Calculated properties

sapphire (Al2O3), Zn_{Al}-Mg_{Al} pair, charge +1, spin 3/2, about C1 symmetry, nucleus: O with 3 Al at 1.88 to 1.99 Å and 1 Zn at 2.07 Å, 4.72 Å from the atom with the most spin by HSE06 -> integrated p spin density inside the atomic PAW sphere 0.224 electrons
hexagonal BN, N_{B}-B_{N} pair, at the measured lattice, charge +1, spin 1/2, about Cs symmetry, nucleus: N with 1 N at 1.34 Å and 2 B at 1.38 to 1.55 Å, part of the defect, 1.34 Å from the atom with the most spin by HSE06 -> integrated p spin density inside the atomic PAW sphere 0.213 electrons
HfSiO4 (I41/amd), Si on Hf's site next to Si on Hf's site, charge -1, spin 1/2, about C1 symmetry, nucleus: O with 2 Si at 1.68 to 1.79 Å and 1 Hf at 2.27 Å, 1.79 Å from the atom with the most spin by HSE06 (remark: this charge is never the stable one) -> integrated p spin density inside the atomic PAW sphere 0.038 electrons
wurtzite ZnO (P63mc), Cu on Zn's site next to Mg on Zn's site, charge 0, spin 1/2, about C1 symmetry, nucleus: O with 1 Cu at 1.89 Å and 3 Zn at 1.99 Å, 1.89 Å from the atom with the most spin by HSE06 -> integrated p spin density inside the atomic PAW sphere 0.079 electrons